Task: estimate the LDA result for Ru.
Answer: DOS within ~0.2 eV of E_F 0.807 states/eV per atom and mean Fermi speed 6.497 10⁵ m/s

Task: estimate the WC result for a (11-20) slab of trigonal GeSi5C2 (P3m1) (5.0 Å film).
Answer: DOS within ~0.2 eV of E_F 0.569 states/eV per atom

Q: What does PBEsol give for a (100) slab of tetragonal Au2Cu2Sn (P4/mbm) (13.8 Å film)?
A: The DOS within ~0.2 eV of E_F is 0.319 states/eV per atom.

Task: estimate the r²SCAN result for tetragonal MgNiP (P4/nmm).
Answer: DOS within ~0.2 eV of E_F 0.505 states/eV per atom

Q: What does r²SCAN give for rhombohedral YNiCuZn (R3m)?
A: The DOS within ~0.2 eV of E_F is 0.542 states/eV per atom and the mean Fermi speed is 5.440 10⁵ m/s.

Task: estimate the HSE12s result for a (100) slab of orthorhombic SrAuIn (Pnma) (15.3 Å film).
Answer: DOS within ~0.2 eV of E_F 0.509 states/eV per atom

Q: What does r2SCAN+SOC give for a (0001) slab of hexagonal Ag3Te (P63/mmc) (9.5 Å film)?
A: The DOS within ~0.2 eV of E_F is 0.239 states/eV per atom.

Q: What does PBEsol give for a (110) slab of tetragonal MgPt4Pd4 (I4/mmm) (11.8 Å film)?
A: The DOS within ~0.2 eV of E_F is 1.350 states/eV per atom.